Calculated properties

According to r2SCAN+rVV10, monoclinic MoO$_{5}$Se [P2$_{1}$/c] has a volume of 15.1 Å³/atom.
According to r²SCAN, orthorhombic AgK$_{2}$Sb [Cmcm] has a density of 3.74 g/cm³, an energy above competing phases of -28 meV/atom and a cohesive energy of 2.29 eV/atom.